Computed values

Compound, System, Theory, Remark, Result
amorphous In-Zn oxide (In:Zn = 1:3), "Zn atom (bonded to 3 O and 1 H; to 4 O without the defect; 1.65 Å from the defect) at an O vacancy holding one H (charge -1; as H on metal; the missing O was bonded to 1 In and 3 Zn; nearest metals Zn at 1.9 Å, Zn at 2.0 Å, Zn at 2.1 Å, In at 2.2 Å and Zn at 3.1 Å)", r²SCAN, "such values missed their lab check; a learned potential made the glass; it may ionize in a larger cell; metals trap two of the electrons, and in HSE06 such forms are almost never as stable as charge +1; the sign means little, as η is near 1", quadrupole coupling C_Q of ⁶⁷Zn -19.7 MHz; field-gradient asymmetry η 0.98
amorphous GaZnO_x (Ga/Zn = 1/2), "Zn atom (bonded to 4 O; 3.23 Å from the defect) at an O vacancy (charge 0; the missing O was bonded to 1 Ga and 3 Zn; nearest metals Ga at 1.4 Å, Zn at 1.6 Å, Zn at 2.2 Å, Zn at 2.3 Å and Zn at 3.2 Å)", LAK on r²SCAN geometries, such values missed their lab check; a learned potential made the glass, quadrupole coupling C_Q of ⁶⁷Zn 14.3 MHz
amorphous In-Zn oxide (In:Zn = 1:2), "Zn atom (bonded to 4 O at 1.88 to 1.96 Å), defect-free, quenched sample 4", LAK on r²SCAN geometries, such values missed their lab check; a learned potential made the glass, quadrupole coupling C_Q of ⁶⁷Zn 19.1 MHz
amorphous In-Zn oxide (In:Zn = 1:5), "Zn atom (bonded to 4 O; 2.10 Å from the defect) at an O vacancy holding one H (charge +1; as H on metal; the missing O was bonded to 4 Zn; nearest metals Zn at 1.9 Å, Zn at 2.0 Å, Zn at 2.1 Å, Zn at 2.1 Å and Zn at 3.5 Å)", LAK on r²SCAN geometries, such values missed their lab check; a learned potential made the glass, quadrupole coupling C_Q of ⁶⁷Zn 19.9 MHz
amorphous Ga-Zn oxide (Ga:Zn = 1:5), "Zn atom (bonded to 4 O; 3.61 Å from the defect) (the lower in coupling of 2 such) at an O vacancy holding one H (charge -1; as H on metal; the missing O was bonded to 4 Zn; nearest metals Zn at 1.9 Å, Zn at 2.0 Å, Zn at 2.1 Å, Zn at 2.2 Å and Zn at 3.4 Å)", LAK on r²SCAN geometries, "such values missed their lab check; a learned potential made the glass; it may ionize in a larger cell; metals trap two of the electrons, and in HSE06 such forms are almost never as stable as charge +1", quadrupole coupling C_Q of ⁶⁷Zn 18.5 MHz